Task: estimate the detailed balance with unit sticking on r²SCAN+rVV10//rev-vdW-DF2 result for Si2Cl6 adsorbed on Si-terminated HfSi(210) (axes b < c < a) (remark: the same calculation in rev-vdW-DF2 missed its lab check on binding energies; a pose with a barely broken bond is lower; some starts fell apart, so it may be short-lived).
Answer: log₁₀ of the desorption rate coefficient in s⁻¹ at 200 °C 2.5, log₁₀ of the desorption rate coefficient in s⁻¹ at 300 °C 5.0 and log₁₀ of the desorption rate coefficient in s⁻¹ at 400 °C 6.8

Task: estimate the r2SCAN result for the F(i) defect in rhodium (space group Fm-3m) (most stable position, F coordination: 4 Rh).
Answer: smallest ħω of the three localized F modes in a rigid host lattice 57 meV, ħω_2 of F in the frozen host (ω_1 ≤ ω_2 ≤ ω_3) 57 meV and highest F vibrational frequency ħω in the rigid-lattice approximation 57 meV

Q: What does r2SCAN give for a free-standing 1.15 nm thick (111) film of Al (space group Fm-3m) (5 atomic layers, with 7.3 Cl atoms/nm² adsorbed in an ordered layer on the top face) (remark: not checked against measurements; the adsorbed atoms are so close that they probably repel and overlap)?
A: The adsorption energy per Cl atom relative to ½ Cl2 (negative = bound, no ZPE) is -1.57 eV.

Task: estimate the BEEF-vdW on rev-vdW-DF2 geometries result for an ordered monolayer of the thiol C12H10S (R-SH → RS* + H*, R = biphenyl-4-yl, H* on a surface anion) on anatase-type TiO2 with a clean exposed (101) plane (remark: this kind of calculation missed its lab check; at one density or more, protons moved, so the layer isn't quite the equation's product).
Answer: coverage Γ of lowest E per molecule (tested at 2.58, 3.45 and 5.17) 3.45 molecules/nm²

Task: estimate the r2SCAN result for a Ga atom (bonded to 5 O at 1.84 to 2.29 Å) in amorphous In-Ga-Zn oxide (In:Ga:Zn = 1:1:2) (defect-free, quenched sample 1) (remark: such values missed their lab check; a learned potential made the glass).
Answer: ⁷¹Ga QCC (C_Q) 23.0 MHz and electric field gradient asymmetry parameter 0.50

Q: What does r2SCAN give for an In atom (bonded to 5 O and 1 H; to 5 O without the defect; 1.96 Å from the defect) at interstitial H (charge -1; as H on metal; nearest metals In at 1.8 Å, In at 2.0 Å, Ga at 2.7 Å, Zn at 2.7 Å and Zn at 3.0 Å) in amorphous InGaZnO4 (remark: such values missed their lab check, which had only other elements; a learned potential made the glass; usually not the lowest form at this charge; includes a lasting rearrangement of the glass)?
A: The C_Q(¹¹⁵In) is 147 MHz and the electric field gradient asymmetry parameter is 0.64.

Task: estimate the LAK on r²SCAN geometries result for an O atom (bonded to 2 In and 2 Zn at 2.02 to 2.20 Å) (the higher in coupling of 2 such) in In-Zn-O in the amorphous phase (In:Zn at. ratio 1:1) (undefected host, quenched structure no. 1) (remark: such values missed their lab check; a learned potential made the glass).
Answer: ¹⁷O QCC (C_Q) -2.16 MHz

Task: estimate the ωB97X-D3(BJ) result for the product complex of the gas-phase ligand exchange NbI5 + Al(CH3)3 → Nb(CH3)I4 + Al(CH3)2I (singlet).
Answer: Al–I distance (bond formed in the reaction) 2.64 Å and Mayer bond order (MBO) of the Al–I bond created during the reaction 0.60

Q: What does ωB97X-D3(BJ) give for gaseous GeHCl⁺ (doublet, cation of: chlorogermylene)?
A: The ω_harm (mode 1 of 3, numbered by increasing wavenumber) is 518 cm-1, the ω_harm (mode 2 of 3, numbered by increasing wavenumber) is 576 cm-1 and the ω_harm (mode 3 of 3, numbered by increasing wavenumber) is 1904 cm-1.

Task: estimate the rev-vdW-DF2 result for BuNH2 adsorbed on bare TiN(100) (coverage 0.86 per nm², intact).
Answer: minimum N-Ti distance between adsorbate N and surface Ti 2.31 Å

Q: What does r²SCAN + T-matrix and Boltzmann transport give for the Cu(i) defect in zincite (zinc oxide) (q = +1, without phonon-carrier scattering, orientational average) (remark: this method missed its lab check on dopants that give free carriers; the defect's scattering is probably a little low)?
A: The defect concentration at which κ_latt(300 K) is 10% below its defect-free value is 7.9e+18 per cm³ and the defect concentration at which κ_latt(300 K) is 50% below its defect-free value is 1.4e+20 per cm³.

Q: What does DD-r²SCAN give for a nearest-neighbor Sb(Si)–Cl(i) pair in silicon-I (N↑ − N↓ equivalent to 1 μB at q = +1 and 0 μB at q = 0, higher-lying local minimum at q = +1) (remark: it has rearranged away from the named sites; one charge is never the lowest (negative U); the pair isn't bound at some charges)?
A: The mass-weighted displacement ΔQ between charge states +1 and 0 is 3.69 amu^½ Å and the peak atomic displacement for the +1/0 charge-state pair is 0.42 Å.

Q: What does HSE06 on r²SCAN geometries give for an extra Cu atom in amorphous Zr2Al2O7 (charge 0, mean over cells' lowest sites) (remark: not checked against measurements; a learned potential made the glass; charge or spin leaves the guest in some cells; the glass settled further in some cells)?
A: The incorporation energy relative to an isolated Cu atom is -0.78 eV.

Q: What does PBEsol + Boltzmann transport with a constant mean free path give for La5Ni2Al3 (space group Cmcm) (r2SCAN structure, axes b < c < a) (remark: the same calculation in r2SCAN missed its lab check; the mean Hall coefficient's sign depends on the scattering that is assumed)?
A: The ordinary Hall coefficient for B ∥ a and ω_cτ ≪ 1 at 295 K (R_H < 0 for electrons) is 1.09 ×10⁻¹⁰ m³/C, the ordinary R_H (B ∥ b, B → 0, 295 K) is -0.577 ×10⁻¹⁰ m³/C, the ordinary weak-field Hall coefficient at 295 K with the field along the c axis (negative for electron-like carriers) is 3.45 ×10⁻¹⁰ m³/C and the ordinary ⟨R_H⟩ (295 K, B → 0, orientation average) is 1.32 ×10⁻¹⁰ m³/C.

Q: What does r2SCAN give for a Zn atom (bonded to 3 O and 1 H; to 4 O without the defect; 1.72 Å from the defect) at an O vacancy holding one H (charge -1; as H on metal; the missing O was bonded to 1 In, 1 Ga and 1 Zn; nearest metals In at 1.7 Å, In at 2.0 Å, In at 2.3 Å, Zn at 2.3 Å and Zn at 3.7 Å) in amorphous indium gallium zinc oxide with an atomic ratio of In:Ga:Zn = 5:1:6 (remark: not checked against measurements; a learned potential made the glass; the structure isn't a minimum in HSE06; metals trap two of the electrons, and in HSE06 such forms are almost never as stable as charge +1; without the cell's charged background, about 0.2 eV higher per unit of positive charge; with the core hole its sign may differ)?
A: The initial-state Zn 1s core-level binding energy shift relative to the Zn average in the defect-free film is 0.50 eV and the initial-state Zn 1s core-level shift (CLS) from the same atom's binding energy in the pristine structure is 0.54 eV.

Task: estimate the r2SCAN result for wurtzite GaN with Lu on 16.7% of the cation sites ((0001) film at +1% biaxial strain, one quasi-random Ga40Lu8N48 cell) (remark: the same calculation in r2SCAN+rVV10 missed its lab check).
Answer: ε_∞,⊥ 5.69 and electronic dielectric constant along [0001] 5.79

Q: What does optB88-vdW//rev-vdW-DF2 give for the reaction Al(EtCp)Cl2* → AlCl2* + (EtCp)* on Al-terminated RuAl(100) (remark: this method puts whole depositions too far uphill)?
A: The Δ_rE for separately adsorbed species is 0.44 eV.

Task: estimate the HSE06 on r²SCAN geometries result for GaAs (F-43m) with C on 6.25% of the As sites (1.4×10²¹ cm⁻³) (periodic array of neutral dopants, at the undoped r2SCAN lattice, no spin-orbit coupling) (remark: this method missed its lab check).
Answer: upward shift of the absorption onset energy 0.361 eV, hole conductivity effective mass 0.442 m_0 and Drude plasma frequency 2.07 eV

Q: What does HISS give for near-interfacial V_O defect containing 2 added H atoms, a-HfO2 on a-InGaZnO4 (6.3 angstroms inside the InGaZnO4 (amorphous) from interface 1) (remark: one site in one model; a metastable level in HSE06; the passivant doesn't stay bonded at the defect; includes a wider rearrangement of the stack; the same calculation in HSE06 missed its lab check)?
A: The (+3/+2) charge transition level above the a-InGaZnO4 VBM is 1.67 eV.

Q: What does rev-vdW-DF2//r²SCAN+rVV10 give for the ligand transfer F* + SiCl(CH3)3 → Cl* + SiF(CH3)3, which hands Cl to a top La atom (originally bonded to 9 F) on (0001) facet of LaF3 (1.33 nm² supercell) (remark: not checked against measurements; includes a rearrangement after desorption)?
A: The energy to desorb the gaseous product is -0.38 eV.

Q: What does rev-vdW-DF2 give for HI on Al-terminated gamma-TiAl(110) (remark: this method missed its lab check on binding energies)?
A: The Gibbs adsorption energy within the harmonic approximation at 200 °C and 10 Pa is 0.74 eV, the Gibbs adsorption energy within the harmonic approximation at 300 °C and 10 Pa is 0.95 eV and the Gibbs adsorption energy within the harmonic approximation at 400 °C and 10 Pa is 1.15 eV.

Task: estimate the B3LYP-D4/C-PCM result for H3PO4 attack on a GeCl(OH)2-OGeH3 cluster representing GeO2 with Ge–O bond rupture in aqueous medium (3 additional explicit water molecules, 1 M etchant, associative mechanism) (remark: this method missed its lab check; rough, as its top isn't a saddle).
Answer: Gibbs free energy rise ΔG (25 °C, between the two barrier-defining points of ωB97M-V) 16.6 kJ mol⁻¹

Task: estimate the r²SCAN+rVV10 result for the reaction Ru(tmm)(CO)3 → Ru(tmm)(CO)2* + CO* (Ru(tmm)(CO)3 = tricarbonyl(trimethylenemethane)ruthenium) at a full inhibitor layer of butylphosphonic acid (bound by BuPO3H2 → PC4H10O3* + ½ H2; 5.7 per nm²), less one molecule per cell, on bare ruthenium(0001) (surface cell area 1.57 nm²) (remark: not checked against measurements; from a constrained structure, not a true saddle; the inhibitors move aside, over an unknown barrier; the reference layer relaxed to a lower form).
Answer: E_TS relative to the separated reactants 2.83 eV, energy barrier with respect to the adsorbed state 3.32 eV and E_TS(inhibited) − E_TS(uninhibited), each at its best site 6.77 eV

Task: estimate the LAK on r²SCAN geometries result for an O atom (bonded to 3 In at 2.06 to 2.19 Å) in amorphous In-Ga-Zn oxide (In:Ga:Zn = 4:1:1) (defect-free, quenched sample 4) (remark: such values missed their lab check; a learned potential made the glass).
Answer: ¹⁷O QCC (C_Q) 4.66 MHz